When Ti4TaNbMo6 [Cm, no. 8] is calculated with rVV10 (remark: doubtful: it includes the strain energy of another functional's geometry), the mixing energy relative to Ti2NbMo3 and Ti2TaMo3 in the Amm2 structure is 0.276 meV/atom.